First-principles data

According to dielectric-dependent r²SCAN hybrid on r²SCAN geometries, the full screw dislocation in AlAs [F-43m, No. 216] (Burgers vector 1/2⟨110⟩, line along ⟨110⟩, core structure: shuffle set, in the middle of a six-membered ring, dipole array with cores 20 Å apart) (remark: the same calculation in HSE06 missed its lab check) has an energy of the highest occupied state above the bulk valence band maximum, for a bulk band gap of 2.35 eV of 0.26 eV and an E_LUMO − E_VBM(bulk) (bulk E_g = 2.35 eV) of 2.20 eV.